When an O atom (bonded to 1 In and 2 Ga; 3.56 Å from the defect) at an O vacancy holding one H (charge +1; as H on metal; the missing O was bonded to 3 Ga; nearest metals Ga at 1.9 Å, Ga at 1.9 Å, Ga at 2.6 Å, In at 3.2 Å and Ga at 3.3 Å) in amorphous In-Ga-O with In:Ga = 1:2 is calculated with LAK on r2SCAN geometries (remark: such values missed their lab check; a learned potential made the glass), the ¹⁷O QCC (C_Q) is 6.05 MHz. We ran HSE06 on r2SCAN geometries on an O atom (bonded to 1 In and 2 Ga; 3.09 Å from the defect) at an O vacancy holding two H (charge 0; as two H on metals; the missing O was bonded to 3 Ga; nearest metals Ga at 1.9 Å, Ga at 1.9 Å, Ga at 2.1 Å, Ga at 3.1 Å and Ga at 3.6 Å) in amorphous In-Ga-O with In:Ga = 1:5 (remark: such values missed their lab check; a learned potential made the glass) and found that its ¹⁷O QCC (C_Q) is 4.85 MHz.